Calculations on a sheet of SnGeS2TeSe with revPBE+D3 (remark: doubtful: it includes the strain energy of another functional's geometry) yield an enthalpy of mixing from the two-dimensional end members SnGeS2Se2 and SnGeS2Te2 of the same structure type of 14.73 meV atom⁻¹.